crystal & space group & case & functional & remark & result \\
\hline
heavily doped InP (F-43m) with 3.12% substitution of P by Se ([Se] = 6.1×10²⁰ cm⁻³) & - & periodically arranged neutral impurities, cell dimensions from r2SCAN+rVV10 for the undoped crystal, no spin-orbit interaction & HSE06 on r²SCAN geometries & not checked against measurements & Ω$_{cell}$ × rms electron–dopant matrix element M$_{kk}$′ for k and k′ 0.93 Å⁻¹ apart at 0.90 eV from the band edge 59 eV Å³ \\
the aqueous cleavage of the Si-Si bond of SiH(OSiH3)(SiH3)-SiH3 (a cluster model of silicon's native oxide) by HF2⁻ & - & 3 further explicit waters, etchant at 1 mol/L, associative path & ωB97M-V/C-PCM//B3LYP-D4 & this method missed its lab check; rough, as its top isn't a saddle & Δ‡G at 25 °C (greatest increase from the reactants or any preceding local minimum) 83.9 kJ mol⁻¹; log10 of the per-bond transition state theory rate in s⁻¹ at 25 °C in 1 M etchant -1.9 \\
zircon (ZrSiO$_{4}$) & - & vacancy–vacancy complex (VO–VO), charge 0, atom: O with 1 Si at 1.64 Å and 2 Zr at 2.14 to 2.21 Å, 2.4 Å from the defect & r2SCAN & the vacancy's electrons may be shared out unevenly & O Bader charge q (ground state) -1.50 e; defect-induced change in the Bader charge on oxygen -0.02 e \\
gas-phase reaction CaCp2 → CaCp + Cp & - & - & a collision-limit estimate on PBE0-D3(BJ) & not checked against measurements & upper-limit estimate of log10(k$_{∞}$ / s⁻¹) at T = 200 °C -22.8; upper-limit estimate of log10(k$_{∞}$ / s⁻¹) at T = 300 °C -15.4; upper-limit estimate of log10(k$_{∞}$ / s⁻¹) at T = 400 °C -10.2 \\
substrate-free Hf$_{0.5}$Zr$_{0.5}$O$_{2}$ film 6 cation layers thick, cut parallel to the (010) plane of the non-polar Pbcn crystal & - & Miller indices referred to a 4.9 × 5.7 × 5.2 Å cell, alternating Hf and Zr planes, 1 H$_{2}$O adsorbed per 26 Å² cell on each surface & HSE06 on r²SCAN+rVV10 geometries & not checked against measurements; it may have no barrier to the lower form; only metastable & relative energy (references: bulk monoclinic P21/c and free H$_{2}$O, 0 K) 236.9 meV per cation \\
HfO$_{2}$ (monoclinic, (010) orientation) between TiN(001) electrode layers & - & interstitial F (2.0 Å into the monoclinic HfO2(010) from the electrode's outer plane; nearest its centre are F at 0.0 Å, Hf at 2.1 Å and Ti at 2.2 Å) in a stack & PBEsol on r²SCAN geometries & atoms' shifts narrowly missed their lab check; one small model of the interface; the stack has a lower, rebuilt form; includes a wider rearrangement of the stack; atoms move off their sites & initial-state Ti 2p XPS shift produced by the defect at a single atomic site 3.3 Å from its center 0.05 eV; initial-state O 1s XPS shift produced by the defect at a single atomic site 3.4 Å from its center 0.11 eV; initial-state O 1s XPS shift produced by the defect at a single atomic site 3.6 Å from its center 0.71 eV; initial-state Ti 2p XPS shift produced by the defect at a single atomic site 3.6 Å from its center -0.03 eV \\
diamond cubic Si & Fd-3m & B on Si's site next to a vacancy of Si, charge +1, C3v symmetry & PBEsol at r²SCAN's lattice & - & mean bond length d_B–Si from the defect B to its 3 nearest Si atoms (64-atom host supercell, 1×1×1 k-mesh) 2.034 Å \\
beta-Si$_{3}$N$_{4}$ & P6$_{3}$/m, no. 176 & chromium interstitial ($\mathrm{Cr_{i}}$) & r2SCAN & this charge state isn't settled & nearest-neighbour Cr–N distance, charge state -1 2.16 Å; nearest-neighbour Cr–N distance, charge state -3 2.07 Å \\
Pca21-phase ZrO$_{2}$ doped with 12.5% Gd and 6.25% Si (cation-site basis) and containing 3.12% compensating O vacancies (O-site basis) & - & stress-free, single Zr$_{26}$Gd$_{4}$Si$_{2}$O$_{62}$ special quasirandom structure, lowest-barrier path found without constraints for polarization reversal in 32 formula units & r²SCAN+rVV10 & not checked against measurements; the polar phase is strongly distorted; may be too low & ferroelectric switching barrier 71.7 meV per formula unit \\
carbon-doped oxide (SiCOH) with one CH3 for every three Si (amorphous Si$_{30}$C$_{10}$O$_{55}$H$_{30}$ model) & - & reaction Si-CH3 + HF → Si-F + CH4 of one molecule with one Si-CH3 bond, single typical site: bond length 1.84 Å, Si under attack with 3 O and 1 C neighbors, departing C with 3 H and 1 Si neighbors and angles to the bond of 111°, 111° and 111° & PBE0-D3(BJ) on r²SCAN+rVV10 geometries & the same calculation in r2SCAN+rVV10 missed its lab check on reaction energies; the glass is a bond-switching model & reaction energy ΔE (from the isolated molecule and bare glass, byproduct released as gas, negative if favorable) -1.35 eV \\
Al(Me-amd) adsorbed on Ir(111) & - & Me-amd: N,N'-dimethylacetamidinate & RPBE//rev-vdW-DF2 & the same calculation in rev-vdW-DF2 missed its lab check & ΔE$_{f}$ [Al(s), CH$_{4}$(g), NH$_{3}$(g), H$_{2}$(g) reference] 2.72 eV \\
iridium atom replacing platinum in a free-standing 1T-PtSe$_{2}$ monolayer & - & - & HSE06 & such sites, shapes and spins missed their lab check & nearest-neighbour Ir–Se distance in charge state +1 2.43 Å; Bader partial charge on the Ir atom, cell charge +1 0.25 e; N_↑ − N_↓ (q = 0) 1 Bohr magnetons; nearest-neighbour Ir–Se distance in charge state 0 2.46 Å; Bader partial charge on the Ir atom, cell charge 0 0.30 e; N_↑ − N_↓ (q = -1) 0.0 Bohr magnetons \\